{"formula": "La2Tm3Ru2", "sg": "P-1", "xc": "r²SCAN", "cell volume per atom [Å³ per atom]": 27}
{"formula": "Ag3 O12 S3 V1", "sg": "P1̄", "xc": "r²SCAN", "cell volume per atom [Å³ per atom]": 13}